Simulation summary

According to DD-r2SCANH with spin-orbit coupling, Sc₂WO₆ in P2₁2₁2 has a calculated energy gap of 5.11 eV.

At the HSE06 level, ordered Ba₀.₅Sr₀.₅S in R3̄m shows a calculated energy gap of 3.21 eV.